First-principles data

Ti₂Mn₂Ni₂GaAl (space group No. 115)
functional: DFT (PBEsol)
Hill-averaged shear modulus GH: 96.15 GPa
modulus of elasticity (Hill average): 247.0 GPa
stiffness matrix element C11: 325.2 GPa
stiffness matrix element C12: 111.4 GPa
stiffness matrix element C13: 136.5 GPa
stiffness matrix element C33: 300.7 GPa

HfAlPd₆ (space group No. 123)
functional: PET-OMat-S (machine-learned potential)
Hill-averaged shear modulus GH: 67.12 GPa
modulus of elasticity (Hill average): 177.4 GPa
stiffness matrix element C11: 227.1 GPa
stiffness matrix element C12: 136.4 GPa
stiffness matrix element C13: 138.2 GPa
stiffness matrix element C33: 211.4 GPa

Hg₂SiSe₄ (space group No. 121)
functional: MACE-MPA-0 (machine-learned potential)
Hill-averaged shear modulus GH: 8.02 GPa
modulus of elasticity (Hill average): 21.85 GPa
stiffness matrix element C11: 28.34 GPa
stiffness matrix element C12: 24.45 GPa
stiffness matrix element C13: 24.39 GPa
stiffness matrix element C33: 36.01 GPa

Y₅Sn₃N₈ (space group No. 166)
functional: PET-MAD-S 1.6 (machine-learned potential)
Hill-averaged shear modulus GH: 100.2 GPa
modulus of elasticity (Hill average): 237.1 GPa
stiffness matrix element C11: 258.6 GPa
stiffness matrix element C12: 52.65 GPa
stiffness matrix element C13: 59.91 GPa
stiffness matrix element C33: 261.5 GPa